{"formula": "tetragonal ordered BaI0.5Cl1.5", "sg": "P-4m2, no. 115", "xc": "r2SCAN+rVV10", "energy offset between the first and second valence bands [eV]": 0.00}
{"formula": "Rb3Ce2BiSe6", "sg": "C2/m", "xc": "r2SCAN+rVV10", "minimum bismuth–selenium bond distance d_min [angstrom]": 2.98, "minimum cerium–selenium bond distance d_min [angstrom]": 2.99, "minimum rubidium–selenium bond distance d_min [angstrom]": 3.43}
{"formula": "C14H9IN4O2", "sg": "P21", "xc": "r2SCAN+rVV10", "number of electrons in occupied 2p states per C atom": 2.8, "mean energy of the filled carbon 2p states measured from the valence band edge [eV]": -5.15, "number of electrons in occupied 1s states per H atom": 0.7, "mean energy of the filled hydrogen 1s states measured from the valence band edge [eV]": -6.23, "number of electrons in occupied 2p states per O atom": 4.3, "mean energy of the filled oxygen 2p states measured from the valence band edge [eV]": -4.25}
{"formula": "cubic GaIrCu2", "sg": "F-43m, no. 216", "xc": "DFT-r2SCAN", "ω_p [eV]": 6.81, "√⟨v_F²⟩ [×10⁵ m/s]": 8.08, "product of resistivity and mean free path [×10⁻¹⁶ Ω m²]": 8.93}
{"formula": "tetragonal GdLa3O4Br4", "sg": "P4mm, no. 99", "xc": "r2SCAN shifted to the HSE06 gap", "zero-frequency electronic refractive index": 1.98, "ε_∞": 3.94, "refractive index at 589 nm": 2.02, "optical birefringence (λ → ∞)": 0.062, "refractive-index anisotropy at 589 nm": 0.065, "Abbe no.": 39}
{"formula": "orthorhombic RuSc3", "sg": "Cmcm, no. 63", "xc": "DFT-r2SCAN", "DOS at the Fermi level [per eV per atom]": 0.87}
{"formula": "orthorhombic Al4Rh3Ru", "sg": "Pmmm, no. 47", "xc": "DFT-r2SCAN", "real part ε_1 of the complex permittivity for 633 nm light": 1.6, "ε″(633 nm)": 16}
{"formula": "rhombohedral ordered Ba0.25Ca0.75Br2", "sg": "R-3m, no. 166", "xc": "r2SCAN+rVV10", "calculated E_g^dir [eV]": 4.74}